Computed values

At the ωB97M-V/SMD//B3LYP-D4 level, the reaction SiH₃-OH + F⁻ (Si–O cleavage, aq) (3 further explicit waters, etchant at 1 mol/L, associative path) (remark: this method missed its lab check) shows a Gibbs energy of the reactant complex relative to the separated reactants (25 °C) of 21.2 kJ/mol, a Gibbs energy of the first transition state relative to the separated reactants (Si-F forms, 25 °C) of 41.5 kJ/mol, a Gibbs energy of the intermediate relative to the separated reactants (adduct, 25 °C) of 30.0 kJ/mol and a Gibbs energy of the product complex relative to the separated reactants (25 °C) of 30.7 kJ/mol.
According to PBEsol on r2SCAN+rVV10 geometries, a rutile TiO₂/SnO₂ (100) superlattice (3 and 1 cation planes in turn, stress-free, space group P2, the ideal rutile cell's axes) (remark: this method missed its lab check) has an optical permittivity along a of 6.22, an optical permittivity along b of 6.39 and an optical permittivity along c of 7.56.
At the ωB97M-V//ωB97X-D3(BJ) level, the gas-phase dissociation CF3CH2CHF2⁻ (rearranged) → CHF2CH2 + CF3⁻ (parent molecule: 1,1,1,3,3-pentafluoropropane) (remark: not checked against measurements; the ion is at best metastable) shows a dissociation energy at 0 K of 2.05 eV.
According to DFT-LDA, wurtzite AlN with La on 16.7% of the cation sites ((0001) film at -2% biaxial strain, one quasi-random Al40La8N48 cell, lowest unconstrained path found for polarization reversal in 48 formula units) (remark: not checked against measurements) has a switching barrier of 46.7 meV per formula unit.